{"formula": "low-density amorphous InGaZnO4 (5.53 g/cm³)", "case": "O atom (bonded to 1 In, 1 Ga and 1 Zn; 3.31 Å from the defect) at an O vacancy (charge +2; the missing O was bonded to 3 Ga and 1 Zn; nearest metals Ga at 2.1 Å, Zn at 2.3 Å, Ga at 2.4 Å, Ga at 2.4 Å and Ga at 3.1 Å)", "xc": "LAK on r²SCAN geometries", "remark": "such values missed their lab check; a learned potential made the glass", "C_Q(¹⁷O) [MHz]": 3.61}